{"compound": "gas-phase protolysis CoCp(CO)2 + CH3OH → Co(CH3O)(CO)2 + CpH", "method": "r2SCAN-D4//ωB97X-D3(BJ)", "remark": "the same calculation in ωB97M-V missed its lab check on activation energies; the saddle lies below the separated products", "ΔH‡ (298 K, triplet path, vs. separated reactants) [kJ/mol]": 129.8}
{"compound": "the gas-phase ligand exchange SiHCl3 + Al(CH3)3 → SiCl3CH3 + AlH(CH3)2", "method": "ωB97M-V//ωB97X-D3(BJ)", "remark": "not checked against measurements", "ΔH‡ (298 K, singlet path, vs. separated reactants) [kJ/mol]": 78.2}